Simulation summary

Formula, Symmetry, Case, Method, Remark, Result
delta-gallium monoselenide, P6_3mc, +4.5% (0001) biaxial strain, PBE+D3(BJ), -, elastic strain energy 29.56 meV atom⁻¹; half-trace of the in-plane stress tensor (compression negative) 4.005 GPa
ZrTi3Si3Ge, Pm, +1.5% (010) biaxial strain, PET-OMAD-S (machine-learned potential), -, elastic strain energy 5.325 meV atom⁻¹; half-trace of the in-plane stress tensor (compression negative) 3.563 GPa
Ta2Nb4AsP5, Cm, -1% uniaxial deformation along [001], DFT-PBE, -, "elastic strain energy 1.089 meV atom⁻¹; σ (uniaxial, tension positive) -2.083 GPa"
Ca2HgSb, Fm-3m, +2% (111) biaxial strain, DFT-PBEsol, doubtful, elastic strain energy 4.548 meV atom⁻¹
ZrTi2Nb2N5, R3m, -2.4% uniaxial deformation along [0001], DFT-PBEsol, -, "elastic strain energy 5.144 meV atom⁻¹; σ (uniaxial, tension positive) -6.571 GPa"
Au2PbS3, Cc, -0.5% uniaxial deformation along [010], PET-OMat-S (machine-learned potential), doubtful, "elastic strain energy 0.018 meV atom⁻¹; σ (uniaxial, tension positive) -0.025 GPa"
HfZrN2, R-3m, "(0001)-plane biaxial strain: -2.25%, cell clamped out of plane", PET-OMAD-S (machine-learned potential), -, elastic strain energy 22.05 meV atom⁻¹; half-trace of the in-plane stress tensor (compression negative) -14.09 GPa
Zr3HfO8, Pmm2, +1.5% uniaxial deformation along [100], DFT-PBEsol, -, "elastic strain energy 1.716 meV atom⁻¹; σ (uniaxial, tension positive) 3.487 GPa"
InGaN2, P-4m2, +3% uniaxial deformation along [001], SevenNet-l3i5 (machine-learned potential), -, "elastic strain energy 4.223 meV atom⁻¹; σ (uniaxial, tension positive) 3.406 GPa"
HfNb3N4, P-6m2, -1.5% (10-10) biaxial strain, PET-OMAD-S (machine-learned potential), -, elastic strain energy 7.948 meV atom⁻¹; half-trace of the in-plane stress tensor (compression negative) -8.067 GPa
cubic barium zirconium oxide, Pm-3m, +2% (111) biaxial strain, DFT-PBEsol, -, elastic strain energy 10.75 meV atom⁻¹; half-trace of the in-plane stress tensor (compression negative) 5.833 GPa
Fe3CoB4, Imm2, +1% uniaxial deformation along [100], MACE-MPA-0 (machine-learned potential), -, "elastic strain energy 0.586 meV atom⁻¹; σ (uniaxial, tension positive) 2.432 GPa"
SnSiO4, P2_1, -0.5% (010) biaxial strain, PET-MAD-S 1.6 (machine-learned potential), -, elastic strain energy 0.134 meV atom⁻¹; half-trace of the in-plane stress tensor (compression negative) -0.298 GPa
HInO2, Pmn2_1, -3.6% (001) biaxial strain, r2SCAN+D4, -, elastic strain energy 21.96 meV atom⁻¹; half-trace of the in-plane stress tensor (compression negative) -9.841 GPa
Cd2Zn3S3Se2, R3m, -1.6% (0001) biaxial strain, Stillinger-Weber (force field), -, elastic strain energy 5.081 meV atom⁻¹; half-trace of the in-plane stress tensor (compression negative) -2.233 GPa
PbZrO3, Amm2, +0.5% biaxial strain in the (010) plane, DFT-PBEsol, -, elastic strain energy 0.364 meV atom⁻¹; half-trace of the in-plane stress tensor (compression negative) 1.069 GPa